formula; symmetry; case; theory; result
BaSi2-type BaGe₂; -; substitutional Sn on the Ge site (SnGe) (site 3 of 3), 1-in-32 replacement; HSE06; "unit cell dimension a 9.209 Å; lattice constant b 6.861 Å; lattice constant c 11.70 Å; ⟨dNN⟩ (dopant site, 3-fold coordination) 2.712 Å; ΔV_atom/V_atom 0.803 %"
Hf₃TaS₂TeSe₅; #6; -; rVV10; "DOS near EF (about ±0.4 eV) 0.347 states/eV per atom; isotropic shear modulus μ (Hill approximation) 22.58 GPa; aggregate Young's modulus Y (VRH) 55.45 GPa; ω_max(Γ) of the simulation cell 289.3 1/cm; energy of mixing ΔE_mix (reference states: Hf₃TaS₂Se₆ and Hf₃TaS₂Te₆, both in space group P2/m) 10.15 meV per atom; VRH Poisson's ratio 0.228"
In₂Al₃P₂As₃; #5; -; HSE06; E_form -0.54 eV per atom
Hg₂ZnSeTe₂(0 1 0); #8; 4.4 Å thick; r2SCAN; electron affinity 3.65 eV